First-principles data

1. Mo solute atom at the Σ3 (112) symmetric tilt grain boundary about [11̄0] in fcc Rh, most stable site, one solute atom per 0.71 nm²: r²SCAN nearest Rh neighbour distance from the Mo solute 2.56 Å, net atomic charge of the Mo solute (Bader) 1.06 e, molybdenum solute atomic volume from Voronoi analysis 13.7 Å3
2. reaction Cu(dmap)2* → Cu(CH3N(CH3)CH2C(CH3)O)(dmap)* + H* on Al-terminated θ-CuAl2(001) precovered with 21.9 Cu per nm², 1.83 nm² cell, dmap: 1-dimethylamino-2-propoxide: harmonic transition-state theory on RPBE//rev-vdW-DF2 (remark: the layer has a lower arrangement that the search missed; the barrier may be far too high, as the path may not begin at the reactant's lowest pose; the surface itself rearranges; the layer rearranges into a lower form than its reference; the layer is metastable; may be too fast, as any rise to the separated fragments isn't counted) log₁₀ of the surface reaction probability per collision from the gas phase at 300 °C -0.1
3. TMS-functionalized α-cristobalite SiO₂(101) with 2.4 O-TMS and 2.4 OH per nm², surface C atom (bonded to 3 H, and to C of the adsorbate; 1.2 Å below the adsorbate-free surface's top heavy atom) beside reacted tBuCOOH (turned into C6H13O2 (with CH3 from the slab, on Si)), coverage 0.61 per nm²: r2SCAN on r2SCAN+rVV10 geometries (remark: one of several forms of this termination; other products may be lower) C Bader charge (ground state) 0.01 e, QTAIM charge of C in the presence of the core hole, including the hole's charge -1.12 e
4. one Pd atom on free-standing monolayer 1T-PtSe2 with one Se vacancy in the upper face, at the transition state for passing through: r2SCAN+rVV10 z − z_mid, with z_mid the mid-plane of the sheet -0.36 Å, q_Bader(Pd) 0.09 e, Hirshfeld moment on Pd 0.00 Bohr magnetons, net spin magnetization 0 Bohr magnetons, r_min(Pd–Pt) 2.40 Å, r_min(Pd–Se) 2.45 Å